Calculated properties

With r²SCAN, we obtain for an O vacancy holding one H in amorphous In-Ga-Zn oxide (In:Ga:Zn = 4:2:3) (remark: a learned potential made the glass; not checked against measurements; leaves out levels buried in the valence band; some of its traps are shallow in r2SCAN, and may ionise in a larger cell) a standard deviation across sites of the occupied Kohn–Sham defect state energy, in the -1 charge state of 0.25 eV. Calculations on hydrogen interstitial defect in amorphous In-Ga-Zn oxide of metal composition In:Ga:Zn = 5:1:6 with HSE06 (relaxed in HSE06) (remark: a learned potential made the glass; not checked against measurements; leaves out levels buried in the valence band; some of its traps are shallow in r2SCAN, and may ionise in a larger cell) yield a standard deviation over sites of the filled Kohn-Sham defect level (charge -1, as a hydroxyl beside two trapped electrons) of 0.26 eV. With HISS, we obtain for H interstitial in amorphous Ga$_2$O$_3$ (remark: a learned potential made the glass; not checked against measurements; leaves out levels buried in the valence band; some of its traps are shallow in r2SCAN, and may ionise in a larger cell) a standard deviation over sites of the filled Kohn-Sham defect level (charge -1, as a hydroxyl beside two trapped electrons) of 0.60 eV. With HISS, we obtain for oxygen vacancy in amorphous mixed In–Zn oxide, metal ratio In:Zn = 1:5 (remark: a learned potential made the glass; leaves out levels buried in the valence band; some of its traps are shallow in r2SCAN, and may ionise in a larger cell) a standard deviation across sites of the occupied Kohn–Sham defect state energy, in the 0 charge state of 0.48 eV.